Computed values

1. Ba2Au6Ge3 (P-62m), (10-10) surface, 20.5 Å film: SG4 vacuum work function 3.06 eV
2. Co2CuTi3 (P4/mmm), (110) surface plane, 8.3-Å-thick slab: optB86b-vdW (remark: doubtful) vacuum work function 4.12 eV
3. HfMgPt2Sr (I-4m2), (100) surface plane, 4.3-Å-thick slab: HISS+SOC vacuum work function 3.03 eV
4. Ge2NiSr2 (C2/m), (010) surface plane, 6.4-Å-thick slab: SG4 vacuum work function 3.14 eV